Simulation summary

1. rhombohedral Li₂BiSbO₆ (R3, rhombohedral), -1.6% (0001) biaxial strain: PBEsol strain perpendicular to the (0001) plane 0.632 %
2. trigonal Ga₈Se₇S (P3m1, trigonal), -1% (0001) biaxial strain: PBE+D3(BJ) strain perpendicular to the (0001) plane 0.613 %
3. BeZnSeTe (P3m1), -1.5% biaxial strain in the (0001) plane: PBE strain perpendicular to the (0001) plane 0.629 %
4. hexagonal titanium(IV) oxide (TiO₂) (P6₄22, hexagonal), -1% (0001) biaxial strain: PBEsol strain perpendicular to the (0001) plane 1.319 %
5. rhombohedral gallium scandium aluminum oxide GaScAl₂O₆ (R3, rhombohedral), -1% (0001) biaxial strain: PBEsol strain perpendicular to the (0001) plane 0.722 %
6. hexagonal La₃AgGeS₇ (P6₃, hexagonal), -1% (0001) biaxial strain: r2SCAN strain perpendicular to the (0001) plane 0.928 %
7. trigonal W₂Mo₂SSe₇ (P3m1, trigonal), -2.4% (0001) biaxial strain: PBE+D3(BJ) strain perpendicular to the (0001) plane 0.956 %
8. YGe2InTe5 (P3m1), -3% biaxial strain in the (0001) plane: rev-vdW-DF2 strain perpendicular to the (0001) plane 2.366 %
9. AlCu (P-6m2), +0.8% biaxial strain in the (0001) plane: LDA strain perpendicular to the (0001) plane -0.523 %
10. rhombohedral Sc₄Te₂Se (R3̄m, rhombohedral), -3% (0001) biaxial strain: PBEsol strain perpendicular to the (0001) plane 2.768 %
11. rhombohedral magnesium titanium oxide MgTi₄O₈ (R3̄m, rhombohedral), +0.5% (0001) biaxial strain: PBEsol strain perpendicular to the (0001) plane -0.360 %
12. trigonal zirconium(IV) telluride (ZrTe₂) (P3̄m1, trigonal), +2% (0001) biaxial strain: PBE+D3(BJ) strain perpendicular to the (0001) plane -0.846 %
13. rhombohedral gallium aluminum nitride GaAl₆N₇ (R3m, rhombohedral), -3% (0001) biaxial strain: PBEsol strain perpendicular to the (0001) plane 1.176 %
14. TiNbRu4Al2 (R-3m), +1% biaxial strain in the (0001) plane: r2SCAN strain perpendicular to the (0001) plane -0.843 %
15. trigonal ScGe₂SbTe₅ (P3m1, trigonal), +0.75% (0001) biaxial strain: rev-vdW-DF2 strain perpendicular to the (0001) plane -0.620 %
16. hexagonal tantalum molybdenum sulfide TaMoS₄ (P6̄m2, hexagonal), -2.4% (0001) biaxial strain: PBE+D3(BJ) strain perpendicular to the (0001) plane 0.629 %
17. rhombohedral Hf₅CN₄ (R3̄m, rhombohedral), +0.75% (0001) biaxial strain: LDA strain perpendicular to the (0001) plane -0.587 %
18. hexagonal lanthanum sesquioxide, -0.8% (0001) biaxial strain: PBEsol strain perpendicular to the (0001) plane 1.035 %
19. TaNbC2 (P-6), -0.8% biaxial strain in the (0001) plane: PBEsol strain perpendicular to the (0001) plane 0.648 %
20. Ta2V3Si (P63/mmc), +1.5% biaxial strain in the (0001) plane: r2SCAN strain perpendicular to the (0001) plane -1.263 %
21. hexagonal tantalum niobium nitride TaNb₂N₃ (P6̄m2, hexagonal), -1.5% (0001) biaxial strain: r2SCAN strain perpendicular to the (0001) plane 0.545 %
22. hexagonal palladium ruthenium silicide PdRuSi (P6̄2m, hexagonal), +2% (0001) biaxial strain: PBEsol strain perpendicular to the (0001) plane -2.956 %
23. trigonal tantalum tungsten molybdenum carbide TaW₂Mo₃C₆ (P3m1, trigonal), +0.75% (0001) biaxial strain: r2SCAN strain perpendicular to the (0001) plane -0.269 %
24. trigonal TiMoSSe₃ (P3m1, trigonal), -3% (0001) biaxial strain: PBE+D3(BJ) strain perpendicular to the (0001) plane 1.612 %
25. trigonal intermetallic MnFe₂Ni₉ (P3̄m1, trigonal), +4.5% (0001) biaxial strain: PBE strain perpendicular to the (0001) plane -2.464 %
26. hexagonal MoSeTe (P6̄m2, hexagonal), +1.2% (0001) biaxial strain: rev-vdW-DF2 strain perpendicular to the (0001) plane -0.592 %
27. trigonal Mo₄Se₅Te₃ (P3m1, trigonal), +2.4% (0001) biaxial strain: PBE+D3(BJ) strain perpendicular to the (0001) plane -1.005 %
28. rhombohedral yttrium scandium indium nitride Y₂Sc₂InN₅ (R3m, rhombohedral), +1% (0001) biaxial strain: PBEsol strain perpendicular to the (0001) plane -0.539 %
29. rhombohedral indium aluminum arsenide In₃Al₂As₅ (R3m, rhombohedral), +1% (0001) biaxial strain: r2SCAN strain perpendicular to the (0001) plane -0.526 %
30. rhombohedral indium aluminum antimonide InAlSb₂ (R3m, rhombohedral), +1.5% (0001) biaxial strain: PBEsol strain perpendicular to the (0001) plane -0.871 %
31. hexagonal iron tantalum sulfide FeTaS₄ (P6̄m2, hexagonal), +3% (0001) biaxial strain: rev-vdW-DF2 strain perpendicular to the (0001) plane -1.526 %
32. SnGeSeTe (R3m), -1.5% biaxial strain in the (0001) plane: PBEsol strain perpendicular to the (0001) plane 1.634 %